DFT results

Compound  Space group  Method  Result
Mg<sub>4</sub>AgIn<sub>3</sub>  P4/mmm, no. 123  DFT-r2SCAN  λ at the reflectance dip 440 nm; reflectance at the dip 77 %
K<sub>2</sub>NaEuCl<sub>6</sub>  R-3m, no. 166  r²SCAN+rVV10  electron effective mass 6.10 m_e
Sc<sub>2</sub>MnInC  P4/mmm, no. 123  DFT-r2SCAN  resistivity–mean free path product along the worst axis 28.5 ×10⁻¹⁶ Ω m²
Zn2KBr5  #11  DFT-HSE06  calculated smallest direct band-gap energy E<sub>g</sub>,dir 4.44 eV; calculated E<sub>g</sub>^SOC 4.35 eV
La<sub>4</sub>NiPt<sub>2</sub>  C2/m, no. 12  DFT-r2SCAN  resistivity–mean free path product along the worst axis 29.5 ×10⁻¹⁶ Ω m²
Nb<sub>3</sub>WMo  C2/m, no. 12  DFT-r2SCAN  color coordinate L* 80; redness (a*) 2; b* 0.00; colour coordinate C* (CIELAB) 2
Y<sub>2</sub>CoZnC  P4/mmm, no. 123  DFT-r2SCAN  color coordinate L* 76; redness (a*) -4; b* 0.00; colour coordinate C* (CIELAB) 4
YFe<sub>5</sub>Al  Pnma, no. 62  DFT-r2SCAN  distance between nearest iron atoms 2.42 angstrom; distance between the nearest iron and aluminum atoms 2.67 angstrom; distance between the nearest yttrium and iron atoms 2.90 angstrom